DFT results

W0.25Ta0.75S2 [R3m], random alloy; r²SCAN+rVV10; mixing enthalpy ΔH_mix 1.7 meV per atom; ΔH_mix/[x(1 − x)] 0.027 eV per shared site; spin magnetisation per atom 0.05 μ_B/atom; density 7.11 g cm⁻³; excess volume relative to Vegard's law -0.7 %
AgAlₓGa₁₋ₓSe₂ (x = 0.375) [#122], random solid solution; DFT (r2SCAN); mixing enthalpy ΔH_mix 0.8 meV per atom; ΔH_mix/[x(1 − x)] 0.013 eV per shared site; density 5.35 g cm⁻³; excess volume relative to Vegard's law 0.0 %
CaₓSr₁₋ₓSnO₃ (x = 0.75) [#62], random solid solution; DFT (r2SCAN); mixing enthalpy ΔH_mix 8.0 meV per atom; ΔH_mix/[x(1 − x)] 0.213 eV per shared site; density 5.76 g cm⁻³; excess volume relative to Vegard's law 0.2 %
AgₓCu₁₋ₓInSe₂ (x = 0.125) [#122], random solid solution; r²SCAN+rVV10; mixing enthalpy ΔH_mix 2.8 meV per atom; ΔH_mix/[x(1 − x)] 0.101 eV per shared site; density 5.77 g cm⁻³; excess volume relative to Vegard's law -0.1 %
Ni1.5Mg0.5GeO4 [Fd-3m], random alloy; r²SCAN+U; mixing enthalpy ΔH_mix -4.9 meV per atom; ΔH_mix/[x(1 − x)] -0.092 eV per shared site; spin magnetisation per atom 0.00 μ_B/atom; density 5.62 g cm⁻³; excess volume relative to Vegard's law -0.1 %
SrₓBa₁₋ₓGd₂O₄ (x = 0.75) [#62], random solid solution; DFT (r2SCAN); mixing enthalpy ΔH_mix 3.4 meV per atom; ΔH_mix/[x(1 − x)] 0.126 eV per shared site; spin magnetisation per atom 0.00 μ_B/atom; density 7.37 g cm⁻³; excess volume relative to Vegard's law 0.1 %
BaₓCa₁₋ₓF₂ (x = 0.743) [#225], random solid solution; DFT (r2SCAN); mixing enthalpy ΔH_mix 38.5 meV per atom; ΔH_mix/[x(1 − x)] 0.605 eV per shared site; density 4.58 g cm⁻³; excess volume relative to Vegard's law 0.8 %
ScₓZr₁₋ₓAl₃ (x = 0.75) [#221], random solid solution; DFT (r2SCAN); mixing enthalpy ΔH_mix -4.0 meV per atom; ΔH_mix/[x(1 − x)] -0.085 eV per shared site; density 3.35 g cm⁻³; excess volume relative to Vegard's law -0.1 %